Simulation summary

At the HSE06 level, Hf2TaS4Se2 (space group P3m1) shows a density of states within about 0.4 eV of the Fermi level of 0.215 states/eV per atom.
According to mBEEF, Y<sub>4</sub>Sc<sub>4</sub>CdIn<sub>23</sub> (space group I4/mmm, #139) has a density of states within about 0.4 eV of the Fermi level of 0.414 states/eV per atom.